DFT results

## InAl2N3 (Cmc21)
r2SCAN+rVV10 results
enthalpy of formation: -1.16 eV atom⁻¹

## Cd2GeS4 (No. 121)
hybrid DFT (HSE06) results
enthalpy of formation: -0.62 eV atom⁻¹

## KRbCO3 (No. 15)
hybrid DFT (HSE06) results
enthalpy of formation: -1.81 eV atom⁻¹

## Ag2InGaSe4 (I-4)
HSE06+D3 results
enthalpy of formation: -0.51 eV atom⁻¹

## Nb6KS8 (No. 147)
DFT (r2SCAN) results
enthalpy of formation: -1.36 eV atom⁻¹

## Al4FeY2Ge2 (No. 139)
DFT (r2SCAN) results
enthalpy of formation: -0.59 eV atom⁻¹

## LN-type zinc metastannate
DFT (r2SCAN) results
enthalpy of formation: -1.74 eV atom⁻¹

## RhNiSb6 (No. 12)
DFT (PBEsol) results
enthalpy of formation: -0.27 eV atom⁻¹

## SrMg2Cu2 (C2/m)
DFT (r2SCAN) results
enthalpy of formation: -0.07 eV atom⁻¹

## Ti5O8 (No. 1)
DFT (r2SCAN) results
enthalpy of formation: -3.19 eV atom⁻¹

## MnCo2Ga4 (Immm)
DFT (r2SCAN) results
enthalpy of formation: -0.11 eV atom⁻¹

## BaRb2Cl6 (No. 2)
r2SCAN+rVV10 results
enthalpy of formation: -2.06 eV atom⁻¹

## TaHfSi (No. 139)
DFT (r2SCAN) results
enthalpy of formation: -0.70 eV atom⁻¹

## Ru2SrB2 (No. 139)
DFT (r2SCAN) results
enthalpy of formation: -0.41 eV atom⁻¹

## AlGaMgSe4 (No. 82)
hybrid DFT (HSE06) results
enthalpy of formation: -1.03 eV atom⁻¹

## AlCo4Ge3 (No. 146)
DFT (PBEsol) results
enthalpy of formation: -0.36 eV atom⁻¹

## CoMnCrSi (No. 216)
DFT (r2SCAN) results
enthalpy of formation: -0.24 eV atom⁻¹

## FeSrSbO5 (No. 55)
DFT (r2SCAN) results
enthalpy of formation: -2.06 eV atom⁻¹

## HfFe6Ga6 (Immm)
DFT (r2SCAN) results
enthalpy of formation: -0.25 eV atom⁻¹

## MnAg3F7 (No. 127)
r2SCAN+rVV10 results
enthalpy of formation: -1.87 eV atom⁻¹

## PtPd23Sr8O32 (No. 119)
DFT (r2SCAN) results
enthalpy of formation: -1.31 eV atom⁻¹

## CoGd2Ge2 (No. 12)
DFT (r2SCAN) results
enthalpy of formation: -0.73 eV atom⁻¹

## Tl4GeS4 (No. 9)
DFT (r2SCAN) results
enthalpy of formation: -0.51 eV atom⁻¹

## Al3Au8La3 (No. 12)
DFT (r2SCAN) results
enthalpy of formation: -0.79 eV atom⁻¹

## KCa7(O2)8 (P1)
r2SCAN0 results
enthalpy of formation: -1.92 eV atom⁻¹

## Al2ZnGeN4 (No. 31)
DFT (r2SCAN) results
enthalpy of formation: -0.99 eV atom⁻¹

## Al2SbP (No. 115)
r2SCAN+rVV10 results
enthalpy of formation: -0.41 eV atom⁻¹

## Rh16Pt7Cu (Cm)
DFT (r2SCAN) results
enthalpy of formation: -0.01 eV atom⁻¹

## rhenium ditelluride (ReTe2) (No. 2)
HSE06+D3 results
enthalpy of formation: -0.17 eV atom⁻¹

## MgCu2SiSeS3 (No. 8)
hybrid DFT (HSE06) results
enthalpy of formation: -0.81 eV atom⁻¹

## Cu2Sc2Si3 (No. 63)
DFT (r2SCAN) results
enthalpy of formation: -0.63 eV atom⁻¹

## NbGa15Se40 (No. 1)
r2SCAN+rVV10 results
enthalpy of formation: -0.46 eV atom⁻¹